First-principles data

amorphous Si3N4 film surface with NH2 and NH site densities of 4.3 and 4.3 nm⁻², respectively, H2 adsorbed on a full inhibitor layer of hexafluoroacetylacetone (enol) (bound by Hhfac + NH2* → C5HO2F6* + NH3; 1.7 per nm²), 1.16 nm² periodic slab model by optB88-vdW//r²SCAN+rVV10 (remark: r2SCAN+rVV10 missed its lab check on layers' densities and losses; one patch of a glass that a learned potential made; the slab has a lower form) -> E_ads of the molecule (negative = bound) -0.09 eV
amorphous HfO2 with 6.7 OH per nm², H2O adsorbed on a full inhibitor layer of acetylacetone (enol) (bound by Hacac + OH* → C5H7O2* + H2O; 3.3 per nm²), 1.19 nm² cell by optB88-vdW//r²SCAN+rVV10 (remark: r2SCAN+rVV10 missed its lab check on layers' densities and losses; one patch of a glass that a learned potential made) -> E_ads of the molecule (negative = bound) -0.89 eV
W native oxide, modeled as a-WO3 with 4.1 OH/nm², bis(ethylcyclopentadienyl)ruthenium adsorbed, 1.46 nm² periodic slab model by r²SCAN+rVV10 (remark: not checked against measurements; one patch of a glass that a learned potential made) -> E_ads of the molecule (negative = bound) -1.16 eV
clean Cu(111), Mo(CO)6 adsorbed, 0.88 nm² periodic slab model by r²SCAN+rVV10 -> E_ads of the molecule (negative = bound) -0.66 eV
TiN(111), with a full layer of O in the places of the next N, and H on one O in three, dicarbonyl(cyclopentadienyl)(ethyl)ruthenium adsorbed, 0.93 nm² cell by optB88-vdW//r²SCAN+rVV10 (remark: not checked against measurements) -> E_ads of the molecule (negative = bound) -1.02 eV
OH-terminated amorphous SiO2 (4.1 OH nm⁻²), RuO4 adsorbed on a full inhibitor layer of trimethoxy(propyl)silane (bound by Si(nPr)(OMe)3 + H* → SiC5H13O2* + CH4O; 2.8 per nm²), less one molecule per cell,, 1.45 nm² periodic slab model by optB88-vdW//r²SCAN+rVV10 (remark: not checked against measurements; one patch of a glass that a learned potential made; the slab has a lower form) -> E_ads of the molecule (negative = bound) -0.77 eV
bare Co(0001), tricarbonyl(trimethylenemethane)ruthenium adsorbed on a full inhibitor layer of acetic acid (bound by AcOH → C2H3O2* + ½ H2; 6.8 per nm²), 1.47 nm² cell by optB88-vdW//r²SCAN+rVV10 (remark: not checked against measurements) -> E_ads of the molecule (negative = bound) -0.58 eV
amorphous MoO3 with 4.1 OH/nm² (model of the native oxide on Mo), H2O adsorbed on a full inhibitor layer of aniline (bound by aniline + OH* → C6H6N* + H2O; 2.7 per nm²), 1.46 nm² periodic slab model by rev-vdW-DF2//r²SCAN+rVV10 (remark: r2SCAN+rVV10 missed its lab check on layers' densities and losses; one patch of a glass that a learned potential made) -> E_ads of the molecule (negative = bound) -0.45 eV
bare (110) face of NiAl, H2 adsorbed, 0.92 nm² periodic slab model by RPBE//r²SCAN+rVV10 (remark: not checked against measurements) -> E_ads of the molecule (negative = bound) 0.29 eV
clean Ru(0001), trichloro(cyclopentadienyl)hafnium adsorbed on a full inhibitor layer of bis(dimethylamino)dimethylsilane (bound by SiMe2(NMe2)2 → SiC6H17N2* + ½ H2; 1.9 per nm²), less one molecule per cell,, 1.57 nm² periodic slab model by rev-vdW-DF2//r²SCAN+rVV10 (remark: not checked against measurements) -> E_ads of the molecule (negative = bound) -1.99 eV
amorphous TiO2 with 4.1 OH per nm², MoOCl4 adsorbed, 1.46 nm² cell by r²SCAN+rVV10 (remark: not checked against measurements; one patch of a glass that a learned potential made) -> E_ads of the molecule (negative = bound) -1.25 eV
monoclinic ZrO2(-111), hydroxylated (4.5 bridging OH per nm²), tetrakis(ethylmethylamido)hafnium adsorbed, 1.33 nm² periodic slab model by HSE06-D3(BJ)//r²SCAN+rVV10 (remark: not checked against measurements; includes a rearrangement of the surface) -> E_ads of the molecule (negative = bound) -2.65 eV
bare W(110), HfCl4 adsorbed on a full inhibitor layer of HCOOH (bound by HCOOH → CHO2* + ½ H2; 7.4 per nm²), 1.48 nm² cell by r²SCAN+rVV10 (remark: not checked against measurements) -> E_ads of the molecule (negative = bound) -1.64 eV
Cu2O(100) with 5.6 bridging OH per nm² (a model of copper's native oxide), tricarbonyl(trimethylenemethane)ruthenium adsorbed on a full inhibitor layer of butylphosphonic acid (bound by BuPO3H2 + OH* → PC4H10O3* + H2O; 5.6 per nm²), less one molecule per cell,, 1.43 nm² cell by r²SCAN+rVV10 (remark: not checked against measurements; the reference layer relaxed to a lower form) -> E_ads of the molecule (negative = bound) -0.63 eV
OH-terminated amorphous Al2O3 (7.2 OH nm⁻²), bis(ethylcyclopentadienyl)ruthenium adsorbed on a full inhibitor layer of (dimethylamino)trimethylsilane (bound by SiMe3(NMe2) + H* → SiC3H9* + C2H7N; 2.7 per nm²), 1.11 nm² periodic slab model by rev-vdW-DF2//r²SCAN+rVV10 (remark: not checked against measurements; one patch of a glass that a learned potential made; the slab has a lower form) -> E_ads of the molecule (negative = bound) -0.71 eV
AlN(0001) with 3/4 ML NH2 and 1/4 ML NH3 on the top-layer Al atoms, tricarbonyl(trimethylenemethane)ruthenium adsorbed, 1.00 nm² periodic slab model by r²SCAN+rVV10 (remark: not checked against measurements; the polar slab has an unscreened field) -> E_ads of the molecule (negative = bound) -0.53 eV
clean Pt(111), bis(cyclopentadienyl)dihydridomolybdenum adsorbed, 1.07 nm² periodic slab model by optB88-vdW//r²SCAN+rVV10 (remark: not checked against measurements; its electronic state is in doubt; the adsorbed molecule has a nearly broken bond) -> E_ads of the molecule (negative = bound) -2.77 eV
silicon (100)-(2×1) surface in which every dimer carries one OH group and one hydrogen atom (OH always on the same side of the row), MoO2Cl2 adsorbed on a full inhibitor layer of (dimethylamino)trimethylsilane (bound by SiMe3(NMe2) + H* → SiC3H9* + C2H7N; 3.4 per nm²), less one molecule per cell,, 1.18 nm² periodic slab model by rev-vdW-DF2//r²SCAN+rVV10 (remark: not checked against measurements) -> E_ads of the molecule (negative = bound) -0.66 eV
clean Mo(110), tricarbonyl(cycloheptatriene)molybdenum adsorbed on a full inhibitor layer of (dimethylamino)trimethylsilane (bound by SiMe3(NMe2) → SiC5H14N* + ½ H2; 2.0 per nm²), 1.54 nm² periodic slab model by r²SCAN+rVV10 (remark: not checked against measurements; it binds more strongly between the inhibitors) -> E_ads of the molecule (negative = bound) -0.59 eV
OH-functionalized 4H-SiC(0001) with one group on each top-layer Si atom, tricarbonyl(trimethylenemethane)ruthenium adsorbed, 0.98 nm² periodic slab model by HSE06-D3(BJ)//r²SCAN+rVV10 (remark: not checked against measurements; on the hexagonally stacked one of this polytype's two terraces) -> E_ads of the molecule (negative = bound) -0.50 eV
OH-terminated amorphous Ta2O5 (4.7 OH nm⁻²), Mo(C6H6)2 adsorbed, 1.27 nm² periodic slab model by HSE06-D3(BJ)//r²SCAN+rVV10 (remark: not checked against measurements; a structure isn't fully relaxed; one patch of a glass that a learned potential made; the slab has a lower form) -> E_ads of the molecule (negative = bound) -1.37 eV